Fe5Co6Al (P-3m1) by r²SCAN → largest atomic moment 3.09 μB, magnetisation 2.11 T, size of the spin polarisation at Fermi level 44 %, lead of parallel spins over the best other order 60 meV per magnetic atom
CaPrCrO$_{4}$ (Cmc2$_{1}$) by r2SCAN+U (remark: 4f moments left out) → largest atomic moment 2.31 μB, magnetisation 0.00 T, lead of parallel spins over the best other order -87 meV per magnetic atom
Cr$_{2}$(PO$_{4}$)(P$_{2}$O$_{7}$) (C2/c) by r2SCAN+U (remark: the magnetic order is undecided) → largest atomic moment 2.12 μB, magnetisation 0.31 T, lead of parallel spins over the best other order 4 meV per magnetic atom
Sr3ZnO (Pm-3m) by r²SCAN → largest atomic moment 0.11 μB, magnetisation 0.00 T, size of the spin polarisation at Fermi level 0.00 %, lead of parallel spins over the best other order -8 meV per magnetic atom
Co(SO$_{4}$)F (P$\bar{1}$) by r2SCAN+rVV10 → largest atomic moment 2.97 μB, magnetisation 0.00 T, lead of parallel spins over the best other order -80 meV per magnetic atom
Sr$_{3}$CaMn$_{2}$FeO$_{10}$ (I4mm) by r²SCAN (remark: the magnetic order is undecided) → largest atomic moment 2.99 μB, magnetisation 0.14 T, size of the spin polarisation at Fermi level 2 %, lead of parallel spins over the best other order -4 meV per magnetic atom
Cu$_{3}$SiO$_{4}$ (I$\bar{4}$2m) by r2SCAN+U → largest atomic moment 0.55 μB, magnetisation 0.00 T, lead of parallel spins over the best other order -4 meV per magnetic atom
TiMo3N4 (Pm-3m) by r²SCAN → largest atomic moment 0.88 μB, magnetisation 0.08 T, size of the spin polarisation at Fermi level 4 %, lead of parallel spins over the best other order -35 meV per magnetic atom
Ba$_{2}$MnCd$_{2}$As$_{2}$O$_{2}$ (I4/mmm) by r²SCAN → largest atomic moment 4.09 μB, magnetisation 0.00 T, lead of parallel spins over the best other order -37 meV per magnetic atom
V$_{3}$MoO$_{6}$ (R3) by HSE06 → largest atomic moment 1.54 μB, magnetisation 0.00 T, lead of parallel spins over the best other order -100 meV per magnetic atom
LiY$_{6}$Ni$_{2}$ (Immm) by r²SCAN → largest atomic moment 0.09 μB, magnetisation 0.02 T, size of the spin polarisation at Fermi level 14 %
BaY$_{2}$CoO$_{5}$ (P2$_{1}$/c) by r2SCAN+U → largest atomic moment 2.50 μB, magnetisation 0.00 T, lead of parallel spins over the best other order -1 meV per magnetic atom
Mn$_{3}$FeS$_{6}$ (R$\bar{3}$) by r2SCAN+rVV10 → largest atomic moment 3.81 μB, magnetisation 0.47 T, size of the spin polarisation at Fermi level 100 %, lead of parallel spins over the best other order -152 meV per magnetic atom
Ho$_{3}$FeO$_{6}$ (R$\bar{3}$) by r²SCAN (remark: 4f moments left out) → largest atomic moment 3.99 μB, magnetisation 0.00 T, lead of parallel spins over the best other order -7 meV per magnetic atom
K2NiF4-type Sr$_{2}$CrO$_{4}$ by r²SCAN → largest atomic moment 1.58 μB, magnetisation 0.00 T, size of the spin polarisation at Fermi level 0.00 %, lead of parallel spins over the best other order -13 meV per magnetic atom
B2 FeCo (Pm$\bar{3}$m) by r²SCAN → largest atomic moment 3.09 μB, magnetisation 2.46 T, size of the spin polarisation at Fermi level 17 %, lead of parallel spins over the best other order 339 meV per magnetic atom [experiment: ordered moment = 2.9 μB (for Fe), saturation magnetisation = 2.433 T (wairauite)]